Simulation summary

Crystal	Space group	Functional	Remark	Heat of formation [eV/atom]
Ga2NP	Pmma	rev-vdW-DF2	-	0.0
SnGe4	R-3m	DFT (PBEsol)	-	0.1
GeGa2S4	I-4m2	DFT (PBEsol)	-	-0.4
Co5In2Ni	R3m	PET-OMat-S (machine-learned potential)	-	0.4
CaSnZn2O4	P2/m	MACE-MPA-0 (machine-learned potential)	-	-1.6
CoNiCu	P3m1	r2SCAN meta-GGA	-	0.1
AuNi2InSn4	P-3m1	DFT (PBEsol)	-	-0.2
In4MnPd5	P4/mmm	DFT (PBEsol)	not the ground state	-0.4
CdAl4Sb4S	R3m	DFT (PBEsol)	-	-0.2
RuPd3Ir2Si3	Cm	r²SCAN+SOC	-	-0.5
Y2AuAg3	P4mm	vdW-DF-cx	-	-0.5
Cr3Co	Cmcm	PET-OMat-S (machine-learned potential)	-	0.1